α-ThSi2-type lanthanum disilicide (space group No. 141) | LAK | mean atomic volume: 22.2 Å³/atom